Calculated properties

## ordered MgSe0.25Te0.75(11-20) (No. 160), 4.5 Å thick film
PBEsol+D3(BJ) results
ionization potential: 6.03 eV